compound	system	theory	remark	core-level C 1s binding energy (from the vacuum level of the adsorbate-free surface, calibrated to one measured line) [eV]
α-cristobalite SiO2(101) surface with 4.9 single silanol groups per nm²	C atom (in C8H18MoN2; bonded to 3 H and C; one of 6 alike) of the adsorbed product of the step O-Mo(NtBu)2(NMe2)* + H → O-Mo(NtBu)2* + HNMe2 (earlier: Mo(NtBu)2(NMe2)2 binds at O-H and loses NMe2 as HNMe2), at a coverage of 0.61/nm²	PBEsol ΔSCF on r2SCAN+rVV10 geometries	its lab check passed, but had no case like this; the product may have lower forms	290.05